DFT results

Q: What does LAK with a full core hole on r²SCAN geometries give for an O atom (neighbours Zn at 1.98 Å (which has 4 O), Zn at 1.98 Å (5 O), Zn at 2.10 Å (4 O), In at 2.22 Å (5 O)) in amorphous In-Zn mixed oxide with a molar In-to-Zn ratio of 1:5 (defect-free, quenched sample 1, 1 eV broadening, energy scale calibrated to ZnO's measured peak) (remark: not checked against measurements; a learned potential made the glass)?
A: The oxygen K-edge photoabsorption cross section at peak 1 of 3 is 1.14 Mb, the O K-edge XANES peak height (absolute cross section, 2nd of 3 peaks) is 0.50 Mb and the absolute height of the 3rd of 3 oxygen K-edge absorption peaks is 0.53 Mb.

Q: What does LAK with a full core hole on r²SCAN geometries give for an O atom (neighbours Ga at 1.85 Å (which has 4 O), Ga at 1.86 Å (4 O), Ga at 1.93 Å (3 O); 3.13 Å from the defect) at an O vacancy (charge 0; the missing O was bonded to 3 Ga; nearest metals Ga at 1.4 Å, Ga at 1.6 Å, Ga at 2.3 Å, Ga at 3.4 Å and Zn at 3.4 Å) in amorphous Ga-Zn mixed oxide with a molar Ga-to-Zn ratio of 2:1 (1 eV broadening, energy scale calibrated to ZnO's measured peak) (remark: not checked against measurements; a learned potential made the glass)?
A: The oxygen K-edge photoabsorption cross section at peak 1 of 3 is 1.19 Mb, the O K-edge XANES peak height (absolute cross section, 2nd of 3 peaks) is 1.01 Mb and the absolute height of the 3rd of 3 oxygen K-edge absorption peaks is 0.40 Mb.

Q: What does r²SCAN with half a core hole give for an O atom (neighbours Ga at 2.00 Å (which has 5 O), In at 2.03 Å (5 O), In at 2.22 Å (6 O); 2.71 Å from the defect) at an O vacancy (charge 0; the missing O was bonded to 2 In and 1 Ga; nearest metals In at 1.7 Å, Ga at 1.9 Å, In at 2.4 Å, In at 3.4 Å and In at 3.4 Å) in amorphous In-Ga oxide (In:Ga = 2:1) (1 eV broadening, energy scale calibrated to ZnO's measured peak) (remark: not checked against measurements; a learned potential made the glass; it may ionize in a larger cell)?
A: The oxygen K-edge photoabsorption cross section at peak 1 of 3 is 0.83 Mb, the O K-edge XANES peak height (absolute cross section, 2nd of 3 peaks) is 1.04 Mb and the absolute height of the 3rd of 3 oxygen K-edge absorption peaks is 0.33 Mb.

Task: estimate the LAK with a full core hole on r²SCAN geometries result for an O atom (neighbours In at 2.12 Å (which has 5 O), In at 2.18 Å (6 O), In at 2.22 Å (5 O), In at 2.23 Å (6 O); 2.38 Å from the defect) at an O vacancy (charge +2; the missing O was bonded to 3 In and 1 Zn; nearest metals Zn at 1.9 Å, In at 2.1 Å, In at 2.4 Å, In at 2.9 Å and In at 3.3 Å) in amorphous In-Zn oxide (In:Zn = 2:1) (1 eV broadening, energy scale calibrated to ZnO's measured peak) (remark: not checked against measurements; a learned potential made the glass; includes a lasting rearrangement of the glass).
Answer: oxygen K-edge photoabsorption cross section at peak 1 of 3 1.05 Mb, O K-edge XANES peak height (absolute cross section, 2nd of 3 peaks) 0.63 Mb and absolute height of the 3rd of 3 oxygen K-edge absorption peaks 0.74 Mb

Task: estimate the LAK with a full core hole on r²SCAN geometries result for the mean spectrum of 8 random O atoms in amorphous In-Ga-Zn oxide (In:Ga:Zn = 4:1:1) (defect-free, quenched sample 6, 1 eV broadening, energy scale calibrated to ZnO's measured peak) (remark: not checked against measurements; a learned potential made the glass).
Answer: σ_peak of the O K-edge absorption (single peak) 0.94 Mb

Task: estimate the LAK with a full core hole on r²SCAN geometries result for an O atom (neighbours Ga at 1.85 Å (which has 4 O), Zn at 1.90 Å (4 O), Zn at 1.91 Å (4 O)) in amorphous oxide with a metal composition of In:Ga:Zn = 1:3:6 (defect-free, quenched sample 6, 1 eV broadening, energy scale calibrated to ZnO's measured peak) (remark: not checked against measurements; a learned potential made the glass).
Answer: oxygen K-edge photoabsorption cross section at peak 1 of 2 1.17 Mb and O K-edge XANES peak height (absolute cross section, 2nd of 2 peaks) 0.39 Mb

Q: What does LAK with a full core hole on r²SCAN geometries give for an O atom (neighbours In at 2.11 Å (which has 5 O), In at 2.19 Å (6 O), In at 2.31 Å (6 O), In at 2.34 Å (6 O), In at 2.62 Å (6 O); 2.44 Å from the defect) at an O vacancy (charge +2; the missing O was bonded to 3 In; nearest metals In at 2.2 Å, In at 2.3 Å, In at 2.4 Å, In at 3.1 Å and In at 3.2 Å) in am-In2O3 (1 eV broadening, energy scale calibrated to ZnO's measured peak) (remark: not checked against measurements; a learned potential made the glass)?
A: The oxygen K-edge photoabsorption cross section at peak 1 of 2 is 1.09 Mb and the O K-edge XANES peak height (absolute cross section, 2nd of 2 peaks) is 0.84 Mb.

Q: What does r²SCAN with half a core hole give for an O atom (neighbours Ga at 1.83 Å (which has 4 O), Ga at 1.93 Å (4 O), Ga at 2.13 Å (5 O), Zn at 2.24 Å (4 O)) in amorphous Ga-Zn oxide (Ga:Zn = 5:1) (defect-free, quenched sample 1, 1 eV broadening, energy scale calibrated to ZnO's measured peak) (remark: not checked against measurements; a learned potential made the glass)?
A: The oxygen K-edge photoabsorption cross section at peak 1 of 3 is 1.56 Mb, the O K-edge XANES peak height (absolute cross section, 2nd of 3 peaks) is 0.83 Mb and the absolute height of the 3rd of 3 oxygen K-edge absorption peaks is 0.60 Mb.

Q: What does r²SCAN with a full core hole give for an O atom (neighbours Zn at 1.97 Å (which has 4 O), Zn at 2.03 Å (4 O), In at 2.08 Å (5 O), In at 2.15 Å (5 O)) in amorphous oxide with a metal composition of In:Ga:Zn = 1:1:2 (defect-free, quenched sample 8, 1 eV broadening, energy scale calibrated to ZnO's measured peak) (remark: not checked against measurements; a learned potential made the glass)?
A: The oxygen K-edge photoabsorption cross section at peak 1 of 3 is 0.78 Mb, the O K-edge XANES peak height (absolute cross section, 2nd of 3 peaks) is 0.98 Mb and the absolute height of the 3rd of 3 oxygen K-edge absorption peaks is 0.45 Mb.

Task: estimate the r²SCAN with a full core hole result for an O atom (neighbours Zn at 1.98 Å (which has 4 O), In at 2.13 Å (4 O), In at 2.14 Å (6 O), In at 2.23 Å (6 O)) in amorphous In-Zn mixed oxide with a molar In-to-Zn ratio of 5:1 (defect-free, quenched sample 4, 1 eV broadening, energy scale calibrated to ZnO's measured peak) (remark: not checked against measurements; a learned potential made the glass).
Answer: σ_peak of the O K-edge absorption (single peak) 1.12 Mb

Task: estimate the r²SCAN with half a core hole result for an O atom (neighbours Ga at 1.84 Å (which has 4 O), Ga at 1.88 Å (5 O), Ga at 2.07 Å (5 O)) in amorphous In-Ga mixed oxide with a molar In-to-Ga ratio of 1:5 (defect-free, quenched sample 1, 1 eV broadening, energy scale calibrated to ZnO's measured peak) (remark: not checked against measurements; a learned potential made the glass).
Answer: oxygen K-edge photoabsorption cross section at peak 1 of 4 0.97 Mb, O K-edge XANES peak height (absolute cross section, 2nd of 4 peaks) 1.23 Mb, absolute height of the 3rd of 4 oxygen K-edge absorption peaks 0.88 Mb and O K-edge NEXAFS peak height (absolute cross section, 4th of 4 peaks) 0.54 Mb

Q: What does r²SCAN with a full core hole give for an O atom (neighbours Ga at 1.89 Å (which has 4 O), Ga at 1.94 Å (5 O), Ga at 1.95 Å (4 O); 3.29 Å from the defect) at an O vacancy (charge +2; the missing O was bonded to 1 In and 2 Ga; nearest metals Ga at 2.1 Å, Ga at 2.3 Å, In at 3.2 Å, In at 3.4 Å and Ga at 3.5 Å) in amorphous In-Ga-Zn oxide (In:Ga:Zn = 1:2:1) (1 eV broadening, energy scale calibrated to ZnO's measured peak) (remark: not checked against measurements; a learned potential made the glass; the structure isn't a minimum in HSE06; includes a lasting rearrangement of the glass)?
A: The σ_peak of the O K-edge absorption (single peak) is 1.39 Mb.

Q: What does LAK with a full core hole on r²SCAN geometries give for an O atom (neighbours Ga at 1.82 Å (which has 5 O), Zn at 1.91 Å (4 O), In at 2.10 Å (6 O)) in amorphous oxide with a metal composition of In:Ga:Zn = 1:1:4 (defect-free, quenched sample 6, 1 eV broadening, energy scale calibrated to ZnO's measured peak) (remark: not checked against measurements; a learned potential made the glass)?
A: The oxygen K-edge photoabsorption cross section at peak 1 of 3 is 0.99 Mb, the O K-edge XANES peak height (absolute cross section, 2nd of 3 peaks) is 0.71 Mb and the absolute height of the 3rd of 3 oxygen K-edge absorption peaks is 0.43 Mb.

Task: estimate the LAK with a full core hole on r²SCAN geometries result for an O atom (neighbours Zn at 1.96 Å (which has 4 O), Zn at 1.98 Å (4 O), Zn at 2.01 Å (5 O), In at 2.13 Å (5 O)) in amorphous oxide with a metal composition of In:Ga:Zn = 5:1:6 (defect-free, quenched sample 6, 1 eV broadening, energy scale calibrated to ZnO's measured peak) (remark: not checked against measurements; a learned potential made the glass).
Answer: oxygen K-edge photoabsorption cross section at peak 1 of 2 1.00 Mb and O K-edge XANES peak height (absolute cross section, 2nd of 2 peaks) 1.04 Mb

Q: What does LAK with a full core hole on r²SCAN geometries give for an O atom (neighbours Ga at 1.81 Å (which has 4 O), Ga at 1.83 Å (4 O), Zn at 2.01 Å (4 O)) in amorphous Ga-Zn mixed oxide with a molar Ga-to-Zn ratio of 1:2 (defect-free, quenched sample 3, 1 eV broadening, energy scale calibrated to ZnO's measured peak) (remark: not checked against measurements; a learned potential made the glass)?
A: The σ_peak of the O K-edge absorption (single peak) is 1.11 Mb.

Task: estimate the r²SCAN with a full core hole result for an O atom (neighbours In at 2.03 Å (which has 5 O), In at 2.15 Å (5 O), In at 2.28 Å (6 O)) in amorphous InGaZnO4 (cooled at 270 K/ps) (defect-free, quenched sample 8, 1 eV broadening, energy scale calibrated to ZnO's measured peak) (remark: not checked against measurements; a learned potential made the glass).
Answer: oxygen K-edge photoabsorption cross section at peak 1 of 4 1.04 Mb, O K-edge XANES peak height (absolute cross section, 2nd of 4 peaks) 0.77 Mb, absolute height of the 3rd of 4 oxygen K-edge absorption peaks 0.42 Mb and O K-edge NEXAFS peak height (absolute cross section, 4th of 4 peaks) 0.52 Mb